Computed values

When an Al atom (in C4H10AlO; bonded to O and C, and to Cl of the surface) of reacted AlMe2(OiPr) (split into C4H10AlClO (with Cl from the slab, with no bond to the surface) and CH3 (on Ge)) on Cl-terminated Si0.5Ge0.5(100)-(2×1) (one Cl per dimer atom) (adsorbate coverage of 0.82 per nm²) is calculated with r2SCAN+rVV10 (remark: one random arrangement of the alloy; other products may be lower), the r(Al-O) is 1.68 angstrom, the r(Al-C) is 1.93 angstrom, the Al–Cl bond length to the surface is 2.11 angstrom and the perpendicular height above the outermost heavy atom of the adsorbate-free substrate is 2.8 angstrom.

When an Al atom (in C6H14AlO2; bonded to 2 O, and to 3 O of the surface) of the adsorbed product of the step O-H* + Al(OiPr)3 → O-Al(OiPr)2* + iPrOH on hydroxylated α-Al2O3(0001) slab carrying 15.3 bridging OH groups per square nanometer of surface (adsorbate coverage of 0.73 per nm²) is calculated with r2SCAN+rVV10 (remark: the product may have lower forms), the r(Al-O) is 1.80 angstrom, the min. Al-O bond length (to surface) is 1.73 angstrom, the longest Al–O(surf) bond length is 2.00 angstrom and the perpendicular height above the outermost heavy atom of the adsorbate-free substrate is 1.0 angstrom.